DFT results

VSnS$_2$Se$_2$ (#156), +0.8% (0001) biaxial strain; PBE+D3(BJ); mean atomic volume: 21.2 Å³ per atom
GaScN2 (P3m1); PET-OMAD-S (machine-learned potential); mean atomic volume: 12.8 Å³ per atom